Within PBEsol+DMFT, CsRbMnI6 in F-43m, no. 216 is found to have a calculated bandgap of 0.49 eV.
Within PBEsol, neutral V_Bi (next to 8 Bi and 4 La) in CaLaBi6 in P4/mmm, no. 123 (vs. pure elements, 32 atoms/cell) (remark: doubtful) is found to have a formation energy E_f of 0.84 eV.
Within HLE17, SrAs in P-6m2 is found to have a calculated bandgap of 0.38 eV.
Te substituting for Se (site 2 of 5) in a sheet of W2Mo3Se10 (1 in 20) was studied in HSE06, where its calculated maximum gap around the Fermi energy equals 1.962 eV and its calculated occupied-unoccupied gap equals 1.962 eV.